DFT results

According to r2SCAN+rVV10, α-SiO2(0001) (quartz, bare siloxane termination + 0.7 adsorbed HCl per nm²) (1.44 nm² supercell) (remark: a rebuilt layer, which a real surface needn't reach; from a provisional projection) has a mean ICOHP per Cl-Si bond, added Cl with 1 Si neighbors of -8.52 eV and a mean chlorine–silicon bond order (ICOBI) for added chlorine bound to 1 Si of 0.94.
At the PBE0-D3(BJ)/SMD//B3LYP-D4 level, the aqueous cleavage of the Y-O bond of Y(OH)2(H2O)-OY(OH)2(H2O) (a cluster model of Y2O3) by acid hydrolysis with H3O⁺ (3 further explicit waters, etchant at 1 mol/L, hydrolysis) (remark: this method missed its lab check; the metal has fewer neighbors than in many solids, so may react far more easily than its film; the metal may hold too few waters; ωB97M-V's barriers on metals are below measured ones; forms with a further bridge, which can be much lower, were left out) shows a free energy of activation ΔG_act (25 °C, max. rise from reactants or any prior minimum) of 47.3 kJ mol⁻¹ and a log10 of the reaction rate per bond in 1/s from the Eyring equation at 25 °C with 1 M etchant of 4.5.
According to rev-vdW-DF2, the band of the symmetric C-H stretch of CH3 bonded to N (one mode per cell) at the reacting site after the step N-H* + SiMe2(NMe2)2 → N-SiMe(NMe2)2* + CH4 on β-Si3N4(0001) (NH2: 6.0 nm⁻², NH: 6.0 nm⁻²) (1.5 nm² surface cell) (remark: not checked against measurements; the product may have lower forms) has an IR intensity per cell with the field normal to the surface of 40 km/mol.
At the ωB97M-V/SMD//B3LYP-D4 with 12 explicit outer waters level, the deprotonation of [Co(NH2OH)(H2O)5]²⁺ in water to give [Co(NH2OH)(OH)(H2O)4]⁺ and H⁺ (ligand, in any protonation state: hydroxylamine) (remark: this method missed its lab check; the method's mean absolute error on like measurements is 1.6 log units) shows an acidity constant pK_a at 25 °C of 7.1 and a standard molar Gibbs energy of reaction at 25 °C of 40.7 kJ mol⁻¹.